Ca2GaON in P4/nmm was studied in DFT (r2SCAN), where its cell volume per atom equals 15 Å^3/atom.
Within DFT (r2SCAN), LaPtGeSi2 in I4mm is found to have a density of 8.06 g cm⁻³, an energy relative to competing phases of 45 meV per atom, an E_coh per atom of 5.40 eV/atom and a DOS at EF of 0.24 per eV per atom.
PaPO in P4/nmm was studied in DFT (r2SCAN), where its density equals 9.45 g cm⁻³, its energy relative to competing phases equals 18 meV per atom, its E_coh per atom equals 6.68 eV/atom and its DOS at EF equals 0.16 per eV per atom.
Within r²SCAN+U, Sr2CrNpO6 in I4/m is found to have a formation enthalpy of -3.2 eV/atom.